First-principles data

[vdW-DF-cx] cubic ScRhNiCd [No. 216]: volume per atom = 15.5 A^3/atom